According to ωB97M-V//ωB97X-D3(BJ), gaseous Os(OH) (name: hydroxoosmium) has a Os 6s share of the extra electron's orbital in the relaxed anion of 33 %, a Os 5d share of the extra electron's orbital in the relaxed anion of 29 %, a O 2p share of the extra electron's orbital in the relaxed anion of 17 %, a share of the extra electron's orbital in the relaxed anion that lies outside the free atoms' occupied shells of 19 % and a root-mean-square radius of the extra electron's orbital in the relaxed anion of 1.9 Å.